DFT results

r²SCAN run on copper impurity at the CSL Σ5 (210)[001] symmetric tilt boundary in fcc aluminum, solute on the roomiest Al site, 0.89 nm² of boundary per solute atom (remark: this method missed its lab check) finished: solute binding energy relative to a substitutional site in bulk Al, negative if bound = 0.40 eV
r²SCAN run on Ti at the Al/TiN coincidence interface (Al(111) ∥ TiN(111), Ti-terminated), 1 solute per 0.90 nm², 13:12 surface unit cell match, twist angle 16.1°, TiN strain -1.7% and -1.7% (remark: not checked against measurements; an idealized interface, with no sites tried inside the TiN; may depend on the cell's size) finished: minimum segregation energy over all sites, relative to a substitutional site in bulk Al (negative if bound) = -0.25 eV